Computed values

| Formula | Space group | System | Method | Remark | Result | measured |
|---|---|---|---|---|---|---|
| SbIn | #12 | - | PET-OMAD-S (machine-learned potential) | - | bulk modulus 49 GPa | SbIn (F-43m): bulk modulus 46.2 GPa |
| TaNb2P3 | Cm | - | PET-OMat-S+D3(BJ) (machine-learned potential) | without LO-TO splitting | top optical phonon 425 cm-1 | - |
| zinc-blende CdSe | #216 | -1% uniaxial strain along [110] | PBE0 | - | calculated smallest direct gap 2.012 eV | unstrained CdSe (zinc blende, F-43m): band gap 1.71 eV |
| NiAl$_3$O$_6$ | #7 | - | PBE+U | - | energy of formation -2.8 eV/atom | - |